First-principles data

With r2SCAN, we obtain for hexagonal Hf6Sn2Si in P-62m, no. 189 an elastic constant C11 of 233 GPa, an elastic constant C12 of 81.4 GPa, an elastic constant C13 of 90.4 GPa, an elastic constant C33 of 178 GPa and an elastic constant C44 of 84.9 GPa. Calculations on La2Zn3Al6 in P-62m with r2SCAN yield a first-neighbor distance r(Zn–Al) of 2.52 Å and a first-neighbor distance r(La–Zn) of 3.25 Å.